Computed values

Ca2GaVO6 in P2_1/c
functional: r2SCAN
mean longitudinal polar phonon: 80 meV

La3Mo4O16F in P-1
functional: r2SCAN
mean longitudinal polar phonon: 46 meV

TeO2 in C2/c
functional: r²SCAN+rVV10 and r²SCAN
mean longitudinal polar phonon: 68 meV

Ba2HfSeS3 in Immm
functional: r²SCAN+rVV10 and r²SCAN
mean longitudinal polar phonon: 27 meV

VRuAs in F-43m
functional: r2SCAN
mean longitudinal polar phonon: 41 meV

Ga2TeS4 in I4/m
functional: r²SCAN+rVV10 and r²SCAN
mean longitudinal polar phonon: 32 meV

TlBiS2 in R-3m
functional: r²SCAN+rVV10 and r²SCAN
mean longitudinal polar phonon: 27 meV

YAgTeSe in P2_1
functional: r²SCAN+rVV10 and r²SCAN
mean longitudinal polar phonon: 24 meV